{"compound": "Ba3GaN3", "system": "(0001) surface slab, about 8 Å thick (on the ordered crystal's own axes), with Sc for the outermost Ga", "method": "PW91", "ionization potential (IP) [eV]": 2.38}
{"compound": "CoNiPt2Si4", "space_group": "No. 6", "method": "GGA-PBEsol", "density of electronic states g(E) within roughly 0.4 eV on either side of the Fermi level [states/eV per atom]": 0.261}